Within DFT (PBEsol), the ZrTaW$_2$C$_4$(001) surface (P2$_1$/m, monoclinic) (9.0 Å film) is found to have a surface energy of 1.57 J/m².
Within r²SCAN+D3(BJ), $\mathrm{Se_{Te}}^{0}$ in Mo$_2$Se$_3$Te (Pm, monoclinic) (24-atom cell) is found to have a density of states within about 0.4 eV of the Fermi level of 0.258 states/eV per atom.
HoTlS2 (R-3m) was studied in HSE06 hybrid DFT (remark: not the ground state), where its net magnetic moment equals 1.00 μB per atom.
When bulk Pu (γ, orthorhombic, Fddd) is measured, the band gap is 0 eV (metallic, no gap). the plutonium(001) surface (Fddd, orthorhombic) (10.5 Å film) was studied in HSE06 hybrid DFT, where its calculated band gap equals 0.00 eV.
the Ta$_2$AuAl(100) surface (I4/mmm, tetragonal) (9.7 Å film) was studied in r²SCAN+SOC (remark: doubtful: it includes the strain energy of another functional's geometry), where its surface energy equals 2.37 J/m².
Within HSE06 hybrid DFT, the Cs$_2$TcF$_6$(11$\bar{2}$0) surface (P$\bar{3}$m1, trigonal) (6.2 Å film) (remark: doubtful: the average over energy may be far from the value at the Fermi level itself, and can even change the other way) is found to have a density of states within about 0.2 eV of the Fermi level of 0.603 states/eV per atom.
Within HSE06 hybrid DFT, $\mathrm{Sn_{P}}$ in In$_3$Al$_3$PAs$_5$ (P1, triclinic) (1 in 4) is found to have a calculated widest gap near the Fermi level of 1.256 eV and a calculated gap between filled and empty levels of 0.000 eV.
Within r²SCAN+D4, Rb$_2$CdZn$_2$O$_4$ (C2/m, monoclinic) is found to have a mean electron effective mass of 0.34 electron masses.